Simulation summary

According to r2SCAN, Ga₂AsSb(001) covered by Pt has an interface energy of -1.03 J/m². At the r2SCAN+rVV10 level, rhombohedral NaTlO₂(10-14) covered by trigonal PtSe₂(0001) (remark: this method failed a lab check: work of separation) shows a work of separation of 0.418 J/m². At the r2SCAN+rVV10 with HSE06 band edges level, zircon-type HfSiO₄(101) covered by tetragonal HgCdTe₂(100) [zincblende (110)] shows a valence offset (film less substrate) of 2.55 eV and a conduction offset (film less substrate) of -4.31 eV. According to r2SCAN+rVV10, tetragonal TeO₂(100) covered by tetragonal Pt₂Si(101) (remark: this method failed a lab check: work of separation) has a work of separation of 0.512 J/m². At the r2SCAN+rVV10 level, orthorhombic MoP₂(021) covered by face-centered cubic Au(111) shows a work of separation of 2.10 J/m², a shortest distance across of 2.31 Å and a contact potential of 0.497 eV. According to r2SCAN+rVV10 with HSE06 band edges, cubic CdS(110) covered by cubic Cu₃NbSe₄(110) has a valence offset (film less substrate) of 1.22 eV and a conduction offset (film less substrate) of 1.26 eV. At the r2SCAN+rVV10 level, cubic Ge(100) covered by half-Heusler TmNiSb(100) shows a work of separation of 1.79 J/m², a shortest distance across of 2.23 Å and an interface dipole of -0.694 eV. At the r2SCAN+rVV10 with HSE06 band edges level, cubic GaAs(111)A covered by tetragonal BaTe₃(100), fit 3 shows a valence offset (film less substrate) of 0.0317 eV and a conduction offset (film less substrate) of 0.109 eV. At the r2SCAN level, a Ni₃Zr gate electrode on SiO₂ (remark: a learned potential made the glass) shows an effective work function of 3.94 eV, a work function of the parted electrode of 3.96 eV and a unrelaxed work of separation of 1.16 J/m². According to r2SCAN, mercury in aluminum at 600 K has a free energy of segregation to grain boundaries of -0.417 eV, a segregation energy at the deepest site of -0.595 eV and a volume added per dissolved atom of 7.31 Å³. At the r2SCAN+rVV10 level, NiAl(110)/Ti₂N(101) (anti-rutile type) shows a work of separation of 2.69 J/m², a work of adhesion (at most twice the metal's surface energy) of 2.69 J/m², a contact angle of 69.6 degrees and a spacing of 2.15 Å. At the r2SCAN+rVV10 level, tetragonal InGaSb₂(112) [zincblende (110)] covered by t-HfO₂(100) shows a work of separation of 0.971 J/m², a shortest distance across of 1.82 Å and an interface dipole of -1.37 eV. At the r2SCAN+rVV10 level, Cmc21 Ca3Ti2O7(100) on Cmc21 SrBi2Ta2O9(100) shows a shortest distance across of 2.30 Å and an interface dipole of -3.20 eV. According to r2SCAN+rVV10 with HSE06 band edges, a cubic Nb₃Al₂C(100)/cubic ScN(100) stack (remark: this method failed a lab check: a barrier's change between two metals on one substrate) has an electron barrier of 0.00216 eV and a hole barrier of 0.921 eV. According to r2SCAN+rVV10 with HSE06 band edges, cubic SrTiO₃(100) covered by tetragonal Cu₂S(101) has a valence offset (film less substrate) of 1.00 eV and a conduction offset (film less substrate) of -1.02 eV. According to r2SCAN, Fe3Tc on amorphous ZrO2 (remark: a learned potential made the glass) has a work function of the parted electrode of 4.13 eV and a unrelaxed work of separation of 2.34 J/m². According to r2SCAN+rVV10, TiO₂(101) [I4₁/amd] covered by cubic PrH₂(111) (remark: this method failed a lab check: work of separation) has a work of separation of 1.61 J/m². At the r2SCAN+rVV10 level, Fm-3m Al(100) on C2/c Ta2O5(110), fit 3 shows a shortest distance across of 1.78 Å and an interface dipole of 0.853 eV. According to r2SCAN+rVV10 with HSE06 band edges, a cubic Fe(110)/B1 MgO(100) stack, fit 2 (remark: this method failed a lab check: a barrier's change between two metals on one substrate) has an electron barrier of 3.25 eV and a hole barrier of 3.44 eV. As measured, Fe on MgO has a Schottky barrier for electrons of 3.83 eV (from measured valence offset and MgO gap 7.83 eV, XPS core-level) and a Schottky barrier for holes of 4 eV (insulating MgO film, Fermi level to MgO valence band, XPS core-level). At the r2SCAN level, a Hf₃Cd gate electrode on Al₂O₃ (remark: a learned potential made the glass) shows a work function of the parted electrode of 3.65 eV and a unrelaxed work of separation of 2.44 J/m². According to r2SCAN with HSE06 band edges, SiGe(100) covered by TaSi₂ has an electron barrier of 0.723 eV and a hole barrier of 0.311 eV. At the r2SCAN+rVV10 with HSE06 band edges level, a face-centered cubic Pb(100)/rhombohedral Ga₇Te₁₀(01-12) stack (remark: this method failed a lab check: a barrier's change between two metals on one substrate) shows an electron barrier of 0.920 eV and a hole barrier of 0.568 eV. At the r2SCAN+rVV10 level, P63/mcm Nb5N6(0001) on Pm-3m TmTl(111) shows a work of separation of 3.73 J/m², a shortest distance across of 2.33 Å and a contact potential of 0.417 eV. According to r2SCAN+rVV10 with HSE06 band edges, a cubic Cu₃Au(111)/trigonal Mg₄Ta₂O₉(0001) stack (remark: this method failed a lab check: a barrier's change between two metals on one substrate) has an electron barrier of 3.66 eV and a hole barrier of 2.22 eV. At the r2SCAN+rVV10 level, monoclinic Y₂SiO₅(10-1) covered by tetragonal Ti₅Si₄(100) (remark: this method failed a lab check: work of separation) shows a work of separation of 1.89 J/m². According to r2SCAN, Hf1 N5 Y4 [I4] has a formation energy of -1.97 eV/atom. According to r2SCAN+rVV10 with HSE06 band edges, Pm-3m PrMg(110) on Pm-3m SrTiO3(110), fit 3 (remark: this method failed a lab check: a barrier's change between two metals on one substrate; 4f levels left out) has an electron barrier of 0.0518 eV and a hole barrier of 3.28 eV. According to r2SCAN+rVV10, cubic Ca₃SnO(110) covered by tetragonal Ta₂Si(101) (remark: this method failed a lab check: work of separation) has a work of separation of 1.48 J/m². According to r2SCAN+rVV10, W(110) on MgO(001) (rock salt structure) (remark: this method failed a lab check: a work of adhesion's change between two substrates) has a work of separation of 0.890 J/m², a work of adhesion (at most twice the metal's surface energy) of 0.893 J/m² and a contact angle of 140 degrees. At the r2SCAN+rVV10 with HSE06 band edges level, NbC(100)/1L HfSe₂ (remark: this method failed a lab check: a barrier's change between two contacts, against spectra) shows an electron barrier of 0.199 eV and a hole barrier of 0.937 eV. According to r2SCAN+rVV10 with HSE06 band edges, cubic GaAs(100) covered by tetragonal AgGaS₂(101), fit 2 has a valence offset (film less substrate) of -1.11 eV and a conduction offset (film less substrate) of -0.141 eV. At the r2SCAN level, DyAl3 [Pm-3m] shows a bulk modulus of 85 GPa.